First-principles data

Compound & System & Functional & Remark & Solution energy relative to a free Co atom [eV] \\
\hline
interstitial Co atom in normal-density a-SiO2 generated by bond switching & q = -1, EF = Eg/2 above the VBM, average of the lowest-energy sites of all cells & HSE06 on r²SCAN geometries & not checked against measurements; the glass is a bond-switching model & 1.37 \\